First-principles data

Task: estimate the transition-state theory on optB88-vdW//r2SCAN+rVV10 (no better than guessing on published processes) result for the initial uptake of SiH2I2 after the inhibitor butanethiol (100 Pa; a layer with a one-molecule gap in each cell wherever it stays) on bare TiN(100) versus amorphous Si3N4 with 4.3 NH2 and 4.3 NH per nm² (precursor at 10 Pa) (remark: r2SCAN+rVV10 missed its lab check on sticking probabilities; first steps on ideal surfaces, not a film's selectivity; one patch of a glass that a learned potential made; the limits are for a further step that takes 1 s or no time; the slab has a lower form; this approach missed its lab check on selectivity; uptake on TiN(100) is rough).
Answer: lower bound on log₁₀(r_TiN(100)/r_Si$_{3}$N$_{4}$) at 250 °C -11.1, lower bound on log₁₀(r_TiN(100)/r_Si$_{3}$N$_{4}$) at 400 °C -11.1, lower bound on log₁₀(r_TiN(100)/r_Si$_{3}$N$_{4}$) at 550 °C -11.1, upper limit of the base-10 logarithm of the uptake rate on TiN(100) relative to Si$_{3}$N$_{4}$ at 250 °C -4.5, upper limit of the base-10 logarithm of the uptake rate on TiN(100) relative to Si$_{3}$N$_{4}$ at 400 °C -3.3 and upper limit of the base-10 logarithm of the uptake rate on TiN(100) relative to Si$_{3}$N$_{4}$ at 550 °C -2.5